{"compound": "clean (110) facet of W", "system": "ZrCl4 adsorbed on a full inhibitor layer of (dimethylamino)trimethylsilane (bound by SiMe3(NMe2) → SiC5H14N* + ½ H2; 2.0 per nm²), surface cell area 1.48 nm²", "method": "transition-state theory on r2SCAN+rVV10", "remark": "not checked against measurements; the inhibitors move aside, over an unknown barrier; with estimated vibrations", "activation energy of non-dissociative desorption at 250 °C (Arrhenius) [eV]": 1.66, "log10 A (s⁻¹), molecular desorption, 250 °C": 17.7, "log10 of the molecular desorption rate constant in s⁻¹ at 150 °C": -2.2, "log10 of the molecular desorption rate constant in s⁻¹ at 250 °C": 1.6, "log10 of the molecular desorption rate constant in s⁻¹ at 350 °C": 4.2}
{"compound": "bare Ru(0001)", "system": "hexamethyldisilazane adsorbed, 1.01 nm² cell", "method": "transition-state theory on optB88-vdW//r2SCAN+rVV10", "remark": "not checked against measurements", "activation energy of non-dissociative desorption at 250 °C (Arrhenius) [eV]": 0.86, "log10 of the molecular desorption rate constant in s⁻¹ at 150 °C": 7.3, "log10 of the molecular desorption rate constant in s⁻¹ at 250 °C": 9.3, "log10 of the molecular desorption rate constant in s⁻¹ at 350 °C": 10.6, "log10 of the molecular desorption rate constant in s⁻¹ at 450 °C": 11.5}
{"compound": "amorphous HfO2 with 6.7 OH per nm²", "system": "HfCl4 adsorbed on a full inhibitor layer of butylamine (bound by BuNH2 + OH* → C4H10N* + H2O; 4.2 per nm²), 1.19 nm² cell", "method": "transition-state theory on HSE06-D3(BJ)//r2SCAN+rVV10", "remark": "not checked against measurements; it binds more strongly between the inhibitors; one patch of a glass that a learned potential made; rates may be too high at low temperature; with estimated vibrations", "activation energy of non-dissociative desorption at 250 °C (Arrhenius) [eV]": 0.82, "log10 of the molecular desorption rate constant in s⁻¹ at 150 °C": 8.8, "log10 of the molecular desorption rate constant in s⁻¹ at 250 °C": 10.7, "log10 of the molecular desorption rate constant in s⁻¹ at 350 °C": 12.0}
{"compound": "methylated amorphous SiO2 with 2.8 Si-CH3/nm² and 1.4 OH/nm² (model of SiOCH)", "system": "(1-ethyl-1,4-cyclohexadiene)(ethylbenzene)ruthenium adsorbed, surface cell area 1.45 nm²", "method": "transition-state theory on r2SCAN+rVV10", "remark": "not checked against measurements; one patch of a glass that a learned potential made; the slab may have a lower form", "activation energy of non-dissociative desorption at 250 °C (Arrhenius) [eV]": 0.78, "log10 A (s⁻¹), molecular desorption, 250 °C": 18.4, "log10 of the molecular desorption rate constant in s⁻¹ at 150 °C": 9.0, "log10 of the molecular desorption rate constant in s⁻¹ at 250 °C": 10.8, "log10 of the molecular desorption rate constant in s⁻¹ at 350 °C": 12.0, "log10 of the molecular desorption rate constant in s⁻¹ at 450 °C": 12.9}